Calculated properties

At the r2SCAN+rVV10 level, acetic acid adsorbed on α-cristobalite SiO2(101) with 4.9 OCH3 per nm² (molecular adsorption, coverage 0.61 nm⁻²) (remark: distant slab atoms move, so it may depend on the cell's size) shows a shortest hydrogen bond (O-H···O, from the adsorbate's H to the acceptor) of 1.71 Å, a largest change in O-H bond length on adsorption of 0.023 Å, a largest change in C-O bond length on adsorption of -0.016 Å and a largest change in C-H bond length on adsorption of 0.008 Å.